yttrium gallium nitride YGaN<sub>2</sub> [#115] | DFT (PBEsol) | bulk modulus: 137 GPa